Computed values

* La2Y2GePTe2 (space group #65), superlattice period 1 + 1: r2SCAN mean interatomic distance between yttrium and its 6 nearest neighbouring atoms 3.091 angstrom
* YTaS4 (space group P2/m): HSE06+D3 mean interatomic distance between yttrium and its 6 nearest neighbouring atoms 2.686 angstrom